Relaxed structures from a DFT study of the reaction Al(CH3)2Cl* → Al(CH3)Cl* + CH3* on Al-terminated θ-CuAl2(001) precovered with 2.2 hfac per nm²

They can include metastable forms and reference structures, such as a clean host or a free molecule. Learned potentials proposed many of the starting structures, and made any amorphous part.

A slab (Al80C20Cu30F24H4O8), relaxed in rev-vdW-DF2 with the first 60 atoms held:
166
Lattice="13.5152 0 0 0 13.5152 0 0 0 25" pbc="T T F"
Al 2.275 0.068 6
Al 5.474 0.428 6
Al 13.447 2.275 6
Al 3.131 2.635 6
Al 7.681 2.771 6
Al 10.88 3.131 6
Al 5.338 4.978 6
Al 8.537 5.338 6
Al 13.087 5.474 6
Al 2.771 5.834 6
Al 10.744 7.681 6
Al 0.428 8.041 6
Al 4.978 8.177 6
Al 8.177 8.537 6
Al 2.635 10.384 6
Al 5.834 10.744 6
Al 10.384 10.88 6
Al 0.068 11.24 6
Al 8.041 13.087 6
Al 11.24 13.447 6
Cu 0 0 7.218
Cu 9.461 1.352 7.218
Cu 5.406 2.703 7.218
Cu 1.352 4.055 7.218
Cu 10.812 5.406 7.218
Cu 6.758 6.758 7.218
Cu 2.703 8.109 7.218
Cu 12.164 9.461 7.218
Cu 8.109 10.812 7.218
Cu 4.055 12.164 7.218
Al 3.987 0.924 8.435
Al 7.186 1.284 8.435
Al 11.736 1.419 8.435
Al 1.419 1.779 8.435
Al 9.393 3.627 8.435
Al 12.591 3.987 8.435
Al 3.627 4.122 8.435
Al 6.826 4.482 8.435
Al 1.284 6.33 8.435
Al 4.482 6.69 8.435
Al 9.033 6.826 8.435
Al 12.232 7.186 8.435
Al 6.69 9.033 8.435
Al 9.889 9.393 8.435
Al 0.924 9.529 8.435
Al 4.122 9.889 8.435
Al 12.096 11.736 8.435
Al 1.779 12.096 8.435
Al 6.33 12.232 8.435
Al 9.529 12.591 8.435
Cu 0 0 9.653
Cu 9.461 1.352 9.653
Cu 5.406 2.703 9.653
Cu 1.352 4.055 9.653
Cu 10.812 5.406 9.653
Cu 6.758 6.758 9.653
Cu 2.703 8.109 9.653
Cu 12.164 9.461 9.653
Cu 8.109 10.812 9.653
Cu 4.055 12.164 9.653
Al 13.429 2.32 10.716
Al 10.916 3.152 10.727
Al 2.855 5.824 10.713
Al 3.141 2.601 10.847
Al 8.535 5.281 10.833
Al 8.237 8.523 10.765
Al 5.784 10.729 10.847
Al 10.395 10.897 10.8
Al 0.097 11.248 10.792
Al 7.999 13.126 10.769
Al 11.227 13.432 10.825
Al 2.276 0.066 10.888
Al 5.43 0.467 10.889
Al 7.676 2.747 10.935
Al 5.414 4.966 10.871
Al 13.111 5.484 10.912
Al 10.823 7.676 10.877
Al 0.443 8.028 10.877
Al 4.968 8.166 10.909
Al 2.643 10.399 10.863
Cu 13.483 0.057 12.063
Cu 9.509 1.383 12.089
Cu 1.408 4.087 12.103
Cu 2.713 8.158 12.112
Cu 8.056 10.834 12.109
Cu 5.456 2.716 12.186
Cu 10.89 5.45 12.156
Cu 6.761 6.756 12.169
Cu 12.207 9.453 12.161
Cu 4.042 12.237 12.173
Al 11.829 1.675 12.925
Al 3.72 4.36 12.991
Al 9.082 6.976 13.006
Al 6.439 12.463 13.026
Al 1.319 1.864 13.051
Al 9.56 3.654 13.067
Al 1.501 6.335 13.123
Al 6.649 9.091 13.068
Al 9.86 9.497 13.091
Al 0.961 9.755 13.146
Al 12.091 11.766 13.112
Al 9.545 12.604 13.092
Al 1.668 12.321 13.321
Al 4.244 0.999 13.446
Al 7.406 1.375 13.443
Al 12.727 4.102 13.391
Al 6.652 4.623 13.44
Al 4.512 6.867 13.428
Al 3.755 10.143 13.374
Al 12.057 7.372 13.451
O 2.55 1.222 14.305
O 8.185 3.891 14.307
O 0.05 6.587 14.298
O 5.196 9.419 14.278
O 2.458 9.902 14.715
O 5.635 4.678 14.936
O 5.086 0.475 14.953
C 13.179 5.344 15.032
O 11.088 7.498 14.969
C 2.115 13.49 15.009
C 7.858 2.65 15.073
C 4.907 8.179 15.065
F 7.287 8.268 15.213
F 0.069 1.198 15.321
F 10.256 2.559 15.266
F 2.04 5.258 15.285
C 2.643 9.052 15.77
C 4.482 13.151 15.813
C 0.957 0.338 15.933
C 9.067 2.309 15.94
C 5.763 3.759 15.915
C 0.837 4.988 15.933
C 12.006 5.506 15.921
C 11.118 6.513 15.881
C 3.715 8.261 15.936
C 3.166 12.879 15.853
C 6.721 2.824 15.997
C 6.122 8.067 15.976
F 6.435 11.825 16.008
F 8.813 6.106 16.173
F 0.307 8.949 16.157
F 9.07 1.001 16.279
F 3.518 3.144 16.293
F 0.825 3.683 16.257
F 0.258 12.746 16.278
F 6.226 6.886 16.58
H 2.809 12.157 16.587
H 11.896 4.743 16.693
C 5.462 12.474 16.737
H 6.665 2.1 16.81
C 9.942 6.546 16.826
H 3.732 7.603 16.808
C 1.52 9.132 16.77
C 4.607 3.733 16.883
F 6.171 9.023 16.926
F 1.327 0.954 17.076
F 9.164 3.022 17.081
F 0.901 5.688 17.083
F 4.216 4.978 17.256
F 9.675 7.798 17.258
F 1.465 10.365 17.344
F 4.888 11.564 17.544
F 6.121 13.367 17.519
F 1.63 8.23 17.755
F 10.105 5.753 17.902
F 4.872 3.031 18.002
